HSE06@PBE run on trigonal Pb3SeTe2 (10-10) surface (space group P-3m1, No. 164), film thickness 11.8 Å finished: IP = 4.91 eV
DFT (PBE) run on wurtzite AlN (space group P63mc), (10-10) surface, 13.5 Å film finished: IP = 5.63 eV; vs experiment: AlN (P63mc): ionisation energy = 9.5 eV (air-exposed epitaxial film, unchanged after sputter and anneal, synchrotron ARUPS)
DFT (PBE) run on t-zirconium dioxide (101) surface, film thickness 11.8 Å finished: IP = 6.76 eV
DFT-LDA run on hexagonal indium monotelluride (InTe) (space group P63/mmc, No. 194), two-dimensional crystal, 2 ML finished: IP = 5.19 eV
revPBE run on diamond cubic silicon (111) surface (space group Fd-3m, No. 227), H-terminated 12.6 Å slab finished: IP = 4.74 eV
hybrid DFT (HSE06) run on zinc-blende mercury sulfide (110) surface, film thickness 22.9 Å finished: IP = 6.07 eV; vs experiment: HgS (phase not stated): ionisation energy = 5.9 eV (photoelectric threshold)
BLYP+D3 run on rhombohedral ordered Ge0.5Si0.5C (11-20) surface (space group R3m, No. 160), H-terminated 4.7 Å slab finished: IP = 4.76 eV
PW91 run on tetragonal zinc diphosphide (ZnP2) (space group P41212, No. 92), (001) facet, film thickness 9.2 Å finished: IP = 5.07 eV
DFT-LDA run on chalcopyrite MgSnAs2 (space group I-42d), (110) surface, 4.3 Å film finished: IP = 5.57 eV
DFT-LDA run on monoclinic ordered SnSe1.25S0.75 (space group Cm, No. 8), two-dimensional crystal, 2 ML (remark: doubtful) finished: IP = 6.21 eV
DFT (PBE) run on Na3As-type Rb3As (space group P63/mmc), (0001) surface, 5.4 Å film finished: IP = 2.02 eV
HSE06@PBE run on orthorhombic HfSnO4 (hafnium tin oxide) (space group Cmmm, No. 65), (100) facet, film thickness 10.3 Å finished: IP = 8.53 eV